ScNbCo2Sb2 (100) (Pmn2_1), slab thickness = 10.5 Å | HSE | CBM depth below vacuum: 3.77 eV
Ca3InN3 (0001) (P6_3/m), slab thickness = 7.5 Å | r²SCAN+SOC | CBM depth below vacuum: 2.87 eV
HgGeSe (100) (Pmn2_1), slab thickness = 7.8 Å | HSE | CBM depth below vacuum: 4.05 eV
HfZr2SiC4 (11-20) (P3m1), slab thickness = 6.9 Å | vdW-DF2 | CBM depth below vacuum: 3.29 eV
vacancy-ordered double perovskite cesium hexabromotellurate(IV), (111)-oriented surface, slab thickness = 6.3 Å | r²SCAN | CBM depth below vacuum: 3.65 eV
PbSe (lead monoselenide) (P6_3/mmc), (11-20)-oriented surface, slab thickness = 8.4 Å | GGA-PBEsol | CBM depth below vacuum: 3.81 eV; vs experimental value: PbSe (Fm-3m): electron affinity = 4.2 eV
HgZn2SSe2 (100) (I-4m2), slab thickness = 8.0 Å | N12-SX | CBM depth below vacuum: 3.79 eV
RbCuO2 (Cmcm), (100) surface, 7.3 Å film | LDA | CBM depth below vacuum: 3.69 eV
AgBiSTe (100) (P4/nmm), slab thickness = 4.7 Å | r²SCAN | CBM depth below vacuum: 4.31 eV
ZrGe2O6, slab model of the (10-11) surface, with a thickness of about 12 Å, orientation given in the ordered crystal's own axes | r²SCAN | CBM depth below vacuum: 3.63 eV
ordered Cd0.8Hg0.2S0.2Se0.8 (100) (Imm2), slab thickness = 6.4 Å | GGA-PBEsol | CBM depth below vacuum: 4.36 eV
ordered GaSe0.5S0.5 (R3m), 2D sheet, 1L | r²SCAN+D3(BJ) (remark: doubtful) | CBM depth below vacuum: 3.48 eV
ZrRhAs (F-43m), (110) surface, 8.5 Å film | LDA | CBM depth below vacuum: 4.08 eV
ZnSiO3 (zinc metasilicate) (Pnc2), (010)-oriented surface, slab thickness = 14.4 Å | GGA-PBEsol | CBM depth below vacuum: 4.02 eV
Zn2SiF8 (100) (C2/m), slab thickness = 8.7 Å | vdW-DF-cx | CBM depth below vacuum: 4.39 eV
Cs3Cl2Br (10-10) (P-3m1), slab thickness = 12.8 Å | SCAN | CBM depth below vacuum: 1.28 eV
MgCd4S3Se2 (R3m), (11-20) surface, 6.3 Å film | MS0 | CBM depth below vacuum: 3.72 eV
Ba2AlSiP (010) (P2_1/m), slab thickness = 17.3 Å | r²SCAN+D3(BJ) | CBM depth below vacuum: 2.60 eV
ceria (ceric oxide), (110)-oriented surface, slab thickness = 9.5 Å | HSE | CBM depth below vacuum: 2.45 eV; vs experimental value: CeO2 (Fm-3m): electron affinity = 4 eV (from conduction band minimum versus vacuum)
Rb2CdF2Cl2, (100) film, about 9 Å thick (on the ordered crystal's own axes) | GGA-PBEsol | CBM depth below vacuum: 2.39 eV
ordered AuBr0.5I0.5 (P4_2cm), 2D sheet, 1L | HSE06+D3(BJ) (remark: doubtful) | CBM depth below vacuum: 2.65 eV
CaO2 (calcium dioxide) (Pna2_1), (010)-oriented surface, slab thickness = 7.2 Å | TM (remark: doubtful: the run may have ended in a false, metastable or unconverged electronic or spin state) | CBM depth below vacuum: 2.69 eV
KCNS (Pbcm), (010) surface, 6.6 Å film | HSE06@PBE | CBM depth below vacuum: 1.37 eV
BeAg2SnS4 (100) (I-42m), slab thickness = 13.1 Å | GGA-PBEsol | CBM depth below vacuum: 4.52 eV